DFT results

We ran PBEsol on r²SCAN geometries on solute Ru atoms in W2C (ditungsten carbide) (space group P-31m) (rich limits set by the pure elements or spontaneous vacancies, ignoring other compounds) (remark: the same calculation in r2SCAN missed its lab check) and found that its Q (V_W mechanism, equilibrium, W-rich, from the most stable site) is 4.47 eV and its equilibrium activation energy Q for diffusion via W vacancies in the C-rich limit, measured from its lowest-energy site is 4.36 eV.

When solute Cu atoms in WSi2 (tungsten disilicide) (space group I4/mmm) (rich limits set by the pure elements or spontaneous vacancies, ignoring other compounds) is calculated with RPBE on r²SCAN geometries (remark: the same calculation in r2SCAN missed its lab check; may not be converged with the cell's size; this route is in doubt), the Q (V_W mechanism, equilibrium, W-rich, from the most stable site) is 11.21 eV, the equilibrium activation energy Q for diffusion via Si vacancies in the W-rich limit, measured from its lowest-energy site is 2.34 eV, the equilibrium activation energy Q for diffusion via W vacancies in the Si-rich limit, measured from its lowest-energy site is 8.93 eV and the Q (V_Si mechanism, equilibrium, Si-rich, from the most stable site) is 2.80 eV.

When solute Mn atoms in WC (tungsten carbide) (space group P-6m2) (rich limits set by the pure elements or spontaneous vacancies, ignoring other compounds) is calculated with RPBE on r²SCAN geometries (remark: the same calculation in r2SCAN missed its lab check), the Q (V_W mechanism, equilibrium, W-rich, from the most stable site) is 9.62 eV, the equilibrium activation energy Q for diffusion via C vacancies in the W-rich limit, measured from its lowest-energy site is 8.56 eV, the equilibrium activation energy Q for diffusion via W vacancies in the C-rich limit, measured from its lowest-energy site is 9.21 eV and the Q (V_C mechanism, equilibrium, C-rich, from the most stable site) is 9.78 eV.